Calculated properties

crystal  space group  theory  result
Li2UGeTe4  P2/m  HSE06  computed band gap E_g 1.01 eV
Mg3Rh3Si8  F-43m  r2SCAN  ε_1 at 633 nm 1.7; imaginary permittivity ε″ at 633 nm 21